First-principles data

(0001) surface of fluorinated α-Al2O3, 10.2 F atoms/nm², ligand transfer F* + Al(CH3)3 → CH3* + AlF(CH3)2, which hands CH3 to a top Al atom (originally bonded to 2 O and 2 F; already with 2 CH3 in place of as many F), cell area 1.37 nm² by r2SCAN+rVV10 (remark: this method missed its lab check on barriers; a lower path may exist; the barrier may be largely the molecule's release from another site; the starting surface has a lower form) => reaction barrier with respect to the adsorbed reactant 1.92 eV, E_TS relative to the separated reactants 0.75 eV, E_a,rev (from the adsorbed products) 0.22 eV
MgF2(110), reaction Mg(NH2)* + F* + NH3(g) → Mg(NH2)2* + HF(g) at a top Mg atom (originally bonded to 5 F), 1.58 nm² cell by rev-vdW-DF2//r2SCAN+rVV10 (remark: not checked against measurements; a state may be metastable) => energy change on ligand uptake 1.81 eV
pristine RuAl(110), ordered monolayer of the carboxylic acid C9H18O2 (R-COOH → RCOO* + ½ H2, R = octyl), molecules packed at 3.19 per nm², 2 to a cell by rev-vdW-DF2 (remark: this kind of calculation missed its lab check; r2SCAN+rVV10's magnetism here may be an artefact) => film thickness from the topmost atom of the uncoated substrate to the topmost atom of the monolayer, ignoring hydrogen 8.9 angstrom
α-cristobalite SiO2(101) with 4.9 single silanols per nm², band of the O-H stretch of weakly hydrogen-bonded OH bonded to Si (the 3rd highest in wavenumber of 3 such; one mode per cell) at the reacting site after the step Hf-O-H* + HfCl4 → Hf-O-HfCl3* + HCl (earlier: HfCl4 binds at O-H and loses Cl as HCl, then H2O replaces the grafted group's Cl with OH, releasing HCl (three times)), 1.6 nm² cell by r2SCAN+rVV10 (remark: the product may have lower forms) => d_avg of the bonds involved in the stretching mode 0.970 angstrom, longitudinal interatomic force constant (Cartesian IFC) of the bond 45.3 eV/Å², d(H···Cl) 2.39 angstrom
the transition state of the gas-phase protolysis Co(EtCp)2 + HCOOH → Co(EtCp)(HCOO) + EtCpH, quartet path; EtCpH: 1-ethylcyclopentadiene by ωB97X-D3(BJ) => magnitude of the imaginary vibrational frequency 1255 1/cm, Hirshfeld fragment charge (first reactant) 0.10 e, sum of atomic spin populations over the first reactant 2.95
cubic boron nitride in #216, C-C pair (C_B–C_B), most stable configuration of each charge state by HSE06 (remark: not checked against measurements) => lowest diagonal component of the elastic dipole tensor in its principal axes, for charge state +1 and a Fermi level at the valence band edge (positive if it swells the crystal) -8.1 eV, intermediate principal value of the force dipole tensor (elastic dipole, positive for dilation of the crystal) in the +1 charge state, E_F at the valence band top -7.7 eV, largest eigenvalue of the defect force-dipole tensor at charge +1, with the Fermi level at the valence band edge (positive when the defect expands the lattice) 14.6 eV
Ti diffusion along the coincidence interface of Ru(0001) with O-terminated α-quartz SiO2(0001), matched at 13:4 surface cells, rotated by 13.9°, SiO2 strained by -0.9% and -0.9% by GGA-PBEsol (remark: the same calculation in r2SCAN missed its lab check; an idealized interface; may depend on the cell's width; metastable, as the host can rebuild around the defect) => excess energy of interstitial or interstitialcy Ti over the most favorable Ti state there 0.00 eV
O(2×1)/Mo(110) with threefold-hollow adsorption at θ_O = 0.5, Cl atom (bonded to 3 Mo of the surface) of reacted WCl5 (split into Cl4W (on Mo and O) and Cl (on Mo)), surface coverage 0.89 nm⁻² by r2SCAN+rVV10 (remark: other products may be lower) => shortest Cl–Mo bond length to the surface 2.48 angstrom, longest Cl–Mo(surf) bond length 2.61 angstrom, z − z(top heavy atom of the adsorbate-free surface) 0.8 angstrom
hydroxylated monoclinic HfO2(001), with 7.6 bridging OH per nm², reaction O-H* + O-SiH3* → (O)2SiH2* + H2 (later ligand exchange; following O-H* + SiH3(NiPr2) → O-SiH3* + HNiPr2; the grafted Si is bonded to one O of the surface), simulation cell of area 1.06 nm² by r2SCAN+rVV10 (remark: may be largely strain) => slab HOMO energy vs. vacuum after reaction (any gas-phase product removed) -6.90 eV, lowest unoccupied eigenvalue of the final-state slab (E_vac = 0, any gas-phase product removed) -2.32 eV, change in outward dipole moment per cell from the pre-reaction to the post-reaction surface (any gaseous product removed) 0.03 e Å
initially bare Si(100), with buckled dimers (p(2×2)), then modified (added Br: 10.2 per nm²), recoil ejection of SiBr3 from the surface, kick along the outward normal to the group SiBr3 as a whole, which has 1 Si-Si bond to the surface and whose Si lies 1.15 Å below the highest atom, 1.18 nm² cell at 0 K by r²SCAN (remark: this method missed its lab check on differences between elements' cohesive energies) => rigid separation energy of neutral SiBr3 from the surface (no atoms relaxed) 2.31 eV
cubic cuprous oxide in #224, Pt interstitial (Pt_i) by r²SCAN => Bader charge on Pt for defect charge state q = 0 0.01 e
bare β-Ga2O3(010), C atom (in C6H18HfN3; bonded to 3 H and N; 2.0 Å above the adsorbate-free surface's top heavy atom; one of 5 alike) of the adsorbed product of the step Hf(NMe2)4 → Hf(NMe2)3* + NMe2*, coverage 0.73 per nm² by HSE06 ΔSCF on r2SCAN+rVV10 geometries (remark: its lab check passed, but had no case like this; the surface is metastable, as it has a lower form; the product may have lower forms) => BE(C 1s) relative to E_vac of the surface prior to adsorption (single-line experimental calibration) 291.57 eV
CCCHCHO(ads) → CHCHCC(ads) + O(ads) on the Rh(100) surface by r2SCAN+rVV10//rev-vdW-DF2 (remark: not checked against measurements) => ΔE_r (each adsorbed species calculated separately) -0.25 eV
Ge(111), with one H on each top Ge atom, etch step (*Ge)SiI3 + I(g) → *Ge• + SiI4(g) (I• breaking the last Si-Ge back bond, from the Si side), 1.25 nm² cell by r2SCAN+rVV10 (remark: this method missed its lab check on barriers; a barrierless path may exist; its electronic state is in doubt; semilocal DFT tends to lower or remove radicals' barriers) => E_a,rev (from the adsorbed products) 0.85 eV
cubic iridium in #225, Zn randomly substituted for Ir, concentration of 5.8 per 100 host sites by GGA-PBEsol => typical Zn–Zn NN distance 3.44 angstrom, typical nearest-neighbor distance from Zn to Ir 2.70 angstrom, typical Ir–Ir NN distance 2.69 angstrom
CH3N(CH3)CH2CHCH2* on Al-terminated Ni2Al3(10-11) by rev-vdW-DF2 (remark: this method missed its lab check) => ΔE_ads (negative for stable adsorption) -2.63 eV, E_f [CH4(g)/NH3(g)/H2(g) reference] 2.71 eV
Ni substituting for Al at the Σ3 (112)[1-10] symmetric tilt grain boundary in L12 Al3Sc, one solute atom per 1.64 nm² by RPBE (remark: not checked against measurements; the cut leaves faces that lie above the crystal's plain ones) => Δ(2γ_int) per solute atom in the Rice-Wang model, solute at its most stable site on either fracture surface (negative = embrittling) -0.26 eV
fluorinated m-ZrO2(-111), F areal density 18.0 × 10¹⁴ cm⁻², reaction Zr* + 4 F* + 4 C2H6(g) → Zr vacancy + Zr(C2H5)4(g) + 4 HF(g) at a top Zr atom (originally bonded to 6 F; already out on the surface, 6.4 Å from its lattice site), surface: rebuilt, cell area: 1.33 nm² by r2SCAN+rVV10 (remark: this method missed its lab check on which materials etch; the surface has many rebuilt forms, and lower ones may exist; the surface is metastable, as it has a lower form) => energy of the overall reaction per atom removed 12.82 eV
the reaction WOCl4* → WOCl3* + Cl* on Si-terminated tetragonal WSi2(112) precovered with 18.5 W per nm², 1.24 nm² cell by r2SCAN+rVV10//rev-vdW-DF2 (remark: the same calculation in rev-vdW-DF2 missed its lab check on clean surfaces' barriers; the layer is metastable; the clean surface was searched harder than the layer; the clean surface's value is doubtful; further bonds break past the saddle) => transition-state energy relative to that on the clean surface, both referenced to the gas phase -5.83 eV
the aqueous oxidation of the Si-H bond of Si(SiH3)3-H (a cluster model of silicon) by peracetic acid, 3 further explicit waters, etchant at 1 mol/L, one-step oxidation by ωB97M-V/SMD//B3LYP-D4 (remark: this method missed its lab check) => electronic energy of the transition state relative to the separated reactants (Si-O forms, H-O forms, Si-H breaks, O-O breaks and H transfer) 93.4 kJ/mol
amorphous In-Ga-Zn oxide (In:Ga:Zn = 2:1:1), O atom (bonded to 1 In and 2 Ga; 2.72 Å from the defect) at interstitial H (charge -1; as H on metal; nearest metals Ga at 1.6 Å, In at 2.6 Å, Ga at 2.7 Å, Zn at 2.7 Å and Ga at 2.8 Å) by LAK on r2SCAN geometries (remark: such values missed their lab check; a learned potential made the glass; usually not the lowest form at this charge) => ¹⁷O quadrupolar coupling constant C_Q -4.64 MHz
gaseous Ru(cod)(CO)3, name: tricarbonyl(1,5-cyclooctadiene)ruthenium by G0W0@ωB97X-D3(BJ)//ωB97X-D3(BJ) (remark: not checked against measurements) => vertical ionization energy from occupied level 1 (counted from the HOMO, degenerate levels as one) 7.5 eV, vertical ionization energy from occupied level 2 (counted from the HOMO, degenerate levels as one) 8.1 eV, vertical ionization energy from occupied level 3 (counted from the HOMO, degenerate levels as one) 9.1 eV, vertical ionization energy from occupied level 4 (counted from the HOMO, degenerate levels as one) 9.4 eV, vertical ionization energy from occupied level 5 (counted from the HOMO, degenerate levels as one) 9.7 eV, vertical ionization energy from occupied level 6 (counted from the HOMO, degenerate levels as one) 10.1 eV
amorphous Ga-Zn oxide (Ga:Zn = 5:1), O atom (bonded to 3 Ga; 3.08 Å from the defect) at an O vacancy holding two H (charge 0; as two H on metals; the missing O was bonded to 2 Ga and 1 Zn; nearest metals Ga at 1.7 Å, Ga at 1.9 Å, Zn at 2.0 Å, Ga at 3.0 Å and Ga at 3.2 Å) by HSE06 on r2SCAN geometries (remark: such values missed their lab check; a learned potential made the glass) => ¹⁷O quadrupolar coupling constant C_Q 6.67 MHz
single Co atom adsorbed on the Ru(0001) surface at 1/4 ML O coverage by RPBE (remark: not checked against measurements; functionals disagree on its spin; the added element's arrangement is assumed) => lowest hopping diffusion barrier 0.294 eV
oxygen interstitial near the interface between monoclinic HfO2(001) and amorphous SiO2, 2.1 Å into the monoclinic HfO2 from interface 1, bonded to 1 O at charge +2, bonded to 1 Hf + 2 Si at charge -2, Fermi level at the VBM of monoclinic HfO2, against O2 molecules by r²SCAN (remark: one site in one model; its depth differs with its charge; not checked against measurements) => formation energy of the +1 charge state 0.19 eV
the second transition state in the aqueous oxidation of the Si-Si bond of Si(NH2)3-SiH3 (a cluster model of silicon-rich nitride) by peracetic acid, 3 further explicit waters, etchant at 1 mol/L, multistep oxidation; at this point: 2 Si-O bonds form, Si-Si breaks and O-O breaks by B3LYP-D4/C-PCM => silicon–silicon separation along the bond to the leaving group 2.446 angstrom, magnitude of the imaginary vibrational frequency 457 1/cm, length of the forming Si–O bond 2.866 angstrom, angle θ between the incipient bond and the bond to the leaving group (LG) 100 deg
4H-silicon carbide in #186, Hg replacing Si (Hg_Si), 4H polytype, charge -1, spin 1/2, on the hexagonal site of Si, about C1 symmetry, nucleus: C with 3 Si at 1.84 to 1.85 Å and 1 Hg at 2.22 Å, with the most spin by HSE06 => ¹³C hyperfine A-tensor eigenvalue closest to zero -0.34 MHz, A(¹³C) principal value (second largest in magnitude) -0.53 MHz, largest-magnitude principal component of the carbon-13 HFC tensor 114 MHz, core-polarization contribution to the ¹³C isotropic hyperfine coupling constant -44.5 MHz
InP (F-43m) with Pb on 1.56% of the In sites (3.1×10²⁰ cm⁻³), periodic array of neutral dopants, at the undoped r2SCAN+rVV10 lattice, no spin-orbit coupling by r²SCAN (remark: not checked against measurements) => theoretical average position of the spin-majority impurity-derived gap band with respect to the valence band top 1.02 eV, theoretical E_min − E_VBM for the majority-spin impurity band in the gap 0.69 eV, theoretical top of the spin-up (majority) in-gap impurity band, referenced to the valence band top 1.08 eV, fractional occupancy f of the majority-spin impurity band within the gap 95 %, Pb-projected weight of the in-gap impurity band (majority spin) 26 %, in-gap IB weight on the NN atoms of Pb (majority spin, ↑) 48 %
short-circuited W(110)/Pca2_1-Hf0.5Zr0.5O2(001)/W(110) heterostructure, 8 cation planes thick, ordered alloy, bcc W strained to fit the film, single domain, polarization counted from cubic fluorite, with Ga in place of all the outermost cations and 1/2 O removed for each outermost cation at its top interface, polarized away from the top interface, planes counted from the interface that the polarization points away from by r2SCAN+rVV10 (remark: not checked against measurements; an interface reacted) => electronic density of states D(E_F) in cation layer 7 0.0093 per eV per cation, electronic density of states D(E_F) in cation layer 8 0.22 per eV per cation
AlN (P63mc) with Sc on 2.78% of the Al sites (1.3×10²¹ cm⁻³), periodic array of neutral dopants, at the undoped r2SCAN lattice, no spin-orbit coupling by HSE06 on r2SCAN geometries (remark: not checked against measurements) => free carriers per dopant in the host bands 0.00, theoretical intrinsic band gap of the host material 5.582 eV, theoretical minimum filled-to-empty band gap E_gap of the doped material across the Brillouin-zone sampling points 5.637 eV
MoF4–F bond-breaking step MoF5* → MoF4* + F* on Si-terminated Mo3Si(110) with 5.9 CH3 nm⁻² preadsorbed, A = 1.35 nm² by rev-vdW-DF2 (remark: this method missed its lab check on clean surfaces' barriers; the layer rearranges into a higher form than its reference, and a lower one may exist; the surface itself rearranges; further bonds break past the saddle) => activation energy from the adsorbed reactant 0.32 eV
cubic zirconium carbide in #225, In diffusion via vacancies, C sublattice, paired with V_C, rich limits at the elemental references or the onset of spontaneous vacancy formation, other compounds not considered by PBEsol on r2SCAN geometries (remark: the same calculation in r2SCAN missed its lab check; diffusion in real samples may be far faster) => Zr-rich activation energy for diffusion via equilibrium vacancies 3.28 eV, C-rich activation energy for diffusion via equilibrium vacancies 4.24 eV